crystal  symmetry  functional  polycrystalline longitudinal sound velocity [km/s]  polycrystalline shear wave velocity [km/s]  Debye temperature (elastic) [K]
SnPb3Ge4Si4  P1  DFT (PBEsol)  4.017  2.260  251.3